DFT results

MoFeCo2P2 [P-62m, No. 189], uniaxial [0001] strain of +3%, laterally clamped by DFT-PBE => total magnetic moment per atom 0.42 μ_B/atom
Ba2TiSnO6 [Fm-3m, No. 225], at p = 6 GPa by optB88-vdW => calculated band gap Eg 2.71 eV